DFT (r2SCAN) gives LaGaC [C2/m, monoclinic] a maximum ρλ over the transport axes of 51.3 ×10⁻¹⁶ Ω m².